[SevenNet-l3i5 (machine-learned potential)] RbCuO2 in #63: formation energy per atom = -1.01 eV/atom
[optB88-vdW] Rb4Mg4BiAs3 in #107 (remark: doubtful: it includes the strain energy of another functional's geometry): formation energy per atom = -0.76 eV/atom
[PET-OMat-S (machine-learned potential)] CaPb4Te5 in I4/m: formation energy per atom = -0.66 eV/atom
[hybrid DFT (HSE06)] ordered ScTe0.5Se0.5 in #160: formation energy per atom = -1.56 eV/atom
[r2SCAN+SOC] ordered Hf0.2Zr0.2Ti0.6N in #160: formation energy per atom = -1.90 eV/atom
[PBEsol+D3] InAl2As3 in #31 (remark: doubtful: it includes the strain energy of another functional's geometry): formation energy per atom = -0.36 eV/atom
[DFT-LDA] MgAg8In2 in #12 (remark: doubtful: it includes the strain energy of another functional's geometry): formation energy per atom = -0.08 eV/atom
[DFT (PBEsol)] La5Ag4 in #12: formation energy per atom = -0.16 eV/atom
[vdW-DF-cx] L12 PuPd3 in #221 (remark: doubtful: it includes the strain energy of another functional's geometry): formation energy per atom = -0.14 eV/atom
[MS-PBEl] In3AlSb3As in Pm: formation energy per atom = -0.15 eV/atom
[DFT (r2SCAN)] ordered Hf0.5Ti0.5Ge2 in #12 (remark: doubtful: it includes the strain energy of another functional's geometry): formation energy per atom = -0.23 eV/atom
[DFT-LDA] Ag3TeSe2SF in #8 (remark: doubtful: it includes the strain energy of another functional's geometry): formation energy per atom = -0.21 eV/atom
[rev-vdW-DF2] Pd4BiAs3 in #44 (remark: doubtful: it includes the strain energy of another functional's geometry): formation energy per atom = -0.30 eV/atom
[DFT-LDA] AlGaTe5 in #36 (remark: doubtful: it includes the strain energy of another functional's geometry): formation energy per atom = -0.23 eV/atom
[MACE-MPA-0 (machine-learned potential)] Ag6AsPO8 in #146: formation energy per atom = -0.98 eV/atom
[optB86b-vdW] Ti3Ge2 in #127 (remark: doubtful: it includes the strain energy of another functional's geometry): formation energy per atom = -0.69 eV/atom